Q: What does PBEsol give for CuAgCdSiSe₂Te₂ (space group Ama2)?
A: The E − E(C2 ordering) is 7.433 meV/atom.

Task: estimate the AM05 result for BaTi2InO6 (space group Cm) (on the lattice of BaTi2AlO6).
Answer: magnetization M 0.1 μB per atom

Task: estimate the rMS-RPBEl result for IrCo3 (space group Pm-3m).
Answer: cell volume per atom 12 Å3/atom

Q: What does TASK give for GaVO₄ (space group Cmmm)?
A: The orientationally averaged effective hole mass (harmonic average) is 1.741 m₀.

Task: estimate the PBEsol result for Ga₂Al₄N₃P₃ (space group Cm).
Answer: cell volume per atom 15 Å3/atom

Q: What does MACE-MPA-0 (machine-learned potential) give for InAsS₂ (space group R-3m)?
A: The ΔHf is -0.1 eV atom⁻¹.

Q: What does RPA@r²SCAN give for NiPdHg₂ (space group P4/mmm)?
A: The ΔHf is 0.0 eV atom⁻¹.

Task: estimate the MS-B86bl result for ordered Lu₂Si₁.₅Ge₀.₅O₇ (space group R-3m) (remark: doubtful: it includes the strain energy of another functional's geometry).
Answer: ΔHf -2.8 eV atom⁻¹

Q: What does LDA give for YNaPb₂S₄ (space group P2/m)?
A: The orientationally averaged effective hole mass (harmonic average) is 0.386 m₀.

Q: What does PBEsol give for TiRuRhTl (space group F-43m)?
A: The C44 is 85.56 GPa, the νH is 0.339, the longitudinal sound speed in the polycrystalline material is 4.996 km/s, the S-wave velocity of the polycrystalline material is 2.465 km/s and the Debye temperature (elastic) is 330.1 K.

Q: What does r²SCAN give for KAlTe2 (space group P42/m)?
A: The cell volume per atom is 49 Å3/atom.

Q: What does r²SCAN give for Fe₃CuPtNi₇ (space group Pmmm) (remark: doubtful: it includes the strain energy of another functional's geometry)?
A: The ΔHf is -0.1 eV atom⁻¹.